When a (11-20)-oriented surface of rhombohedral Au1 Sb1 Te2 (R3m, no. 160) (6.2-Å-thick slab) is calculated with PBE, the mean distance to the nearest neighbour is 2.797 Å, the distance between the film's outermost nuclei is 4.391 Å and the shortest distance between two atoms is 2.688 Å.

When a (100)-oriented surface of monoclinic Cu3 Ni2 (C2/m, no. 12) (10.8-Å-thick slab) is calculated with PBEsol, the mean distance to the nearest neighbour is 2.427 Å, the distance between the film's outermost nuclei is 9.826 Å and the shortest distance between two atoms is 2.414 Å.

We ran PBEsol on a (100)-oriented surface of orthorhombic Ge2 Hf1 Ni1 (Pmn21, no. 31) (7.8-Å-thick slab) and found that its mean distance to the nearest neighbour is 2.467 Å, its distance between the film's outermost nuclei is 6.170 Å and its shortest distance between two atoms is 2.307 Å.

When a (10-10)-oriented surface of hexagonal ZnS (6.7-Å-thick slab) is calculated with PBE, the mean distance to the nearest neighbour is 2.272 Å, the distance between the film's outermost nuclei is 4.803 Å and the shortest distance between two atoms is 2.232 Å.